Calculated properties

PBEsol+DMFT predicts that TiZrNiSi3 in Pm, monoclinic has a largest lasting moment of a d shell in the paramagnet of 0.104 μB, a largest instantaneous moment of a d shell of 1.634 μB and a mass enhancement of the quasiparticles of 1.137.
PBEsol+DMFT gives Ru2Ir2Co5Pt in C2/m, monoclinic a largest lasting moment of a d shell in the paramagnet of 0.724 μB, a largest instantaneous moment of a d shell of 1.623 μB and a mass enhancement of the quasiparticles of 1.746.